With r2SCAN, we obtain for CaIn2O4 (Fd-3m) a formation energy per atom of -2.3 eV atom⁻¹. Calculations on MgGa2SiN4 (I-42m) with r2SCAN+rVV10 yield a formation energy per atom of -1.0 eV atom⁻¹. With r2SCAN, we obtain for SrRhAl<sub>4</sub> (No. 63) a net spin moment of 0.0 μB/atom. With r2SCAN, we obtain for a SrZn<sub>4</sub>(101) slab (No. 139) an electron work function of 2.9 eV. Calculations on HgSiTe2 (I4/mcm) with r2SCAN+rVV10 yield a net spin moment of 0.0 μB/atom. With r2SCAN+rVV10, we obtain for Ba2MgIn2Se6 (C2/m) a formation energy per atom of -1.4 eV atom⁻¹. With the study of a defect (r2SCAN, against HSE06's band edges), we obtain for the point defect H<sub>i</sub> in B<sub>3</sub>AsP<sub>2</sub> (No. 9) a defect formation energy for a midgap Fermi level, minimized over the allowed atomic chemical potentials of 3.07 eV. Calculations on Rb7Ce4GdS12 (P2/m) with r2SCAN+rVV10 yield a formation energy per atom of -2.0 eV atom⁻¹.